r2SCAN+rVV10 gives amorphous Si24.3La9.7B6.5O32.7N26.8 (remark: a learned potential made the glass) a longitudinal elastic wave speed of 6.05 km s⁻¹ and a transverse sound velocity v_t of 3.26 km s⁻¹.
r2SCAN+rVV10 predicts that a-Si0.38Ba0.35B0.27O1.121N0.263 (remark: a learned potential made the glass) has a longitudinal elastic wave speed of 4.35 km s⁻¹ and a transverse sound velocity v_t of 2.20 km s⁻¹.
r2SCAN+rVV10 predicts that amorphous 85.1SiO2·14.9B2O3 (remark: a learned potential made the glass; the cells have voids) has a longitudinal elastic wave speed of 5.39 km s⁻¹ and a transverse sound velocity v_t of 3.20 km s⁻¹.
r2SCAN+rVV10 gives a-Si0.8B0.2O0.271N1.086 (remark: a learned potential made the glass) a longitudinal elastic wave speed of 9.63 km s⁻¹ and a transverse sound velocity v_t of 5.57 km s⁻¹.
r2SCAN+rVV10 predicts that a-Si0.49B0.37Al0.14O0.732N0.675 (remark: a learned potential made the glass) has a longitudinal elastic wave speed of 7.69 km s⁻¹ and a transverse sound velocity v_t of 4.42 km s⁻¹.
r2SCAN+rVV10 predicts that a-Al0.53B0.47O1.186N0.209 (remark: a learned potential made the glass) has a longitudinal elastic wave speed of 7.43 km s⁻¹ and a transverse sound velocity v_t of 4.03 km s⁻¹.
r2SCAN+rVV10 gives a-Si0.91B0.09O0.135N1.213 (remark: a learned potential made the glass) a longitudinal elastic wave speed of 9.79 km s⁻¹ and a transverse sound velocity v_t of 5.66 km s⁻¹.
r2SCAN+rVV10 predicts that a-Si0.45Y0.35B0.2O0.69N0.69 (remark: a learned potential made the glass) has a longitudinal elastic wave speed of 6.72 km s⁻¹ and a transverse sound velocity v_t of 3.61 km s⁻¹.